Task: estimate the DFT-PBE result for AlIn2GaN4 (space group Cm) (1 + 1 superlattice).
Answer: volume 13.5 Å³ per atom

Task: estimate the PBE0@PBE result for a free-standing 2D crystal of HfSe2 (180°-twisted bilayer, Se-on-Hf stacking) (remark: doubtful).
Answer: E_vac − E_VBM 6.29 eV

Task: estimate the LAK result for GeC (space group P-6m2, no. 187).
Answer: me* 0.42 m0

Q: What does DFT-PBE give for Pb2Sn2S2TeSe (space group Pmm2, no. 25) (2/2 superlattice)?
A: The mass per unit volume is 6.371 g/cm^3, the average nearest-neighbor distance is 2.898 angstrom, the cell parameter a is 4.282 angstrom, the unit-cell parameter b is 6.154 angstrom, the cell length c is 18.25 angstrom and the mean Te–neighbor distance (6 nearest neighbors) is 3.179 angstrom.

Task: estimate the rev-vdW-DF2 result for hcp Ir (space group P63/mmc, no. 194).
Answer: mean density of states in a window of roughly ±0.4 eV centred on EF 1.187 states/eV per atom

Q: What does DFT-PBEsol give for TaWMo2As2P2 (space group Pm) (1 + 1 superlattice)?
A: The mean density of states in a window of roughly ±0.4 eV centred on EF is 0.474 states/eV per atom.

Q: What does DFT-PBEsol give for Rb2Li2SeS (space group P4mm, no. 99) (1/1 superlattice)?
A: The orientationally averaged effective hole mass (harmonic average) is 0.966 m0.

Q: What does HSE06@PBE give for MgZnCd2Te4 (space group Pmm2, no. 25) (2/2 superlattice)?
A: The theoretical E_gap is 1.96 eV.

Task: estimate the PET-OMat-S+D3(BJ) (machine-learned potential) result for CdMgZn2Se4 (space group P3m1, no. 156).
Answer: ΔHf -0.75 eV atom⁻¹

Q: What does PET-MAD-S 1.6+D3(BJ) (machine-learned potential) give for InAlP2 (space group Pmc21, no. 26)?
A: The volume is 22.6 Å³ per atom.

Task: estimate the PET-OMat-S (machine-learned potential) result for Pb2HfTiN4 (space group Pmc21, no. 26) (2/2 superlattice).
Answer: bulk modulus B 76 GPa

Q: What does PBE+D3(BJ) give for a free-standing 2D crystal of BiSbSTe2 (bilayer, one layer rotated by 180°, Te directly above Te)?
A: The cell parameter a is 4.162 angstrom, the average nearest-neighbor distance is 2.957 angstrom, the out-of-plane distance between the outermost atoms is 17.73 angstrom and the distance between the centres of the two layers is 10.76 angstrom.